According to HISS+SOC, an In-on-Si substitution (InSi) (site 2 of 3) in BaSi6 in Cmcm, orthorhombic (site fraction 1/36) has an electronic density of states near the Fermi level (within about 0.4 eV) of 0.222 states/eV per atom.
At the GGA-PBEsol level, Ca3RhCu in Pmmn (remark: doubtful) shows an electronic density of states near the Fermi level (within about 0.2 eV) of 0.558 states/eV per atom.
At the GGA-PBEsol level, the (100) face of BaIrPdIn2 in P4/nmm, tetragonal (4.7 Å thick layer) (remark: doubtful) shows an electronic density of states near the Fermi level (within about 0.2 eV) of 0.617 states/eV per atom.
According to MACE-MPA-0 (machine-learned potential), Sc3Hf in Pmmn, orthorhombic has a G_VRH of 45.46 GPa, a polycrystalline Young's modulus (Hill) of 109.2 GPa, an ω_max(Γ) of the simulation cell of 210.2 cm^-1, a ν_VRH of 0.201, a longitudinal sound velocity v_l (polycrystalline) of 4.652 km s⁻¹ and a polycrystalline shear wave velocity of 2.847 km s⁻¹.
According to TASK, the (100) surface of BeCdSe2 in Pna21 (13.5 Å film) has an electron affinity χ of 2.82 eV.
According to GGA-PBEsol, VPtB in Cmcm, orthorhombic has an electronic density of states near the Fermi level (within about 0.2 eV) of 0.573 states/eV per atom, a G_VRH of 101.2 GPa, a polycrystalline Young's modulus (Hill) of 269.6 GPa, a ν_VRH of 0.333, a longitudinal sound velocity v_l (polycrystalline) of 5.593 km s⁻¹ and a polycrystalline shear wave velocity of 2.801 km s⁻¹.
According to r²SCAN, BiSbV2O8 in Pnc2, orthorhombic (remark: doubtful: two programs disagree under PBEsol) has a reciprocal of the direction-averaged inverse hole effective mass of 1.177 m₀.
At the LDA level, CuGaSn2O6 in R3, rhombohedral shows an electronic density of states near the Fermi level (within about 0.4 eV) of 0.669 states/eV per atom.